Formula & Symmetry & Theory & Remark & Net moment [μB/atom] \\
\hline
Ag$_{2}$HfBr$_{6}$ & R-3 & r2SCAN+D4 & - & 0.00 \\
YSiI & P-3m1 & r2SCAN+rVV10 & - & 0.00 \\
NaSr8Cu15O16 & C2/m & hybrid DFT (HSE06) & - & 0.00 \\
TmNi2Si2 & I4/mmm & DFT (r2SCAN) & 4f moments left out & 0.00 \\
ZnGaPS & R3m & hybrid DFT (HSE06) & - & 0.00 \\
Mn$_{2}$CoGe$_{5}$ & P-4n2 & DFT (r2SCAN) & the magnetic order is undecided & 0.07 \\
LaPdTl & P-62m & DFT (r2SCAN) & - & 0.00 \\
Li$_{5}$Bi & R-3m & DFT (r2SCAN) & - & 0.00 \\
Ag$_{3}$PSe$_{4}$ & Pmn2$_{1}$ & hybrid DFT (HSE06) & - & 0.00 \\
Sc2RhIn & P4/mmm & DFT (r2SCAN) & - & 0.00 \\
Bi$_{8}$In$_{3}$Nb$_{4}$SbO$_{28}$ & P2/m & hybrid DFT (HSE06) & - & 0.00 \\
Co$_{11}$RhGa$_{24}$ & I4/mmm & DFT (r2SCAN) & the magnetic order is undecided & 0.05 \\
V$_{2}$Mn$_{4}$Al$_{3}$ & I4/mmm & DFT (r2SCAN) & - & 0.00 \\
Ba3SnO4 & Pnma & DFT (r2SCAN) & - & 0.00 \\
hilgenstockite (tetracalcium phosphate) & - & DFT (r2SCAN) & - & 0.00 \\
La$_{4}$SiO$_{2}$ & R-3m & DFT (r2SCAN) & the magnetic order is undecided & 0.15 \\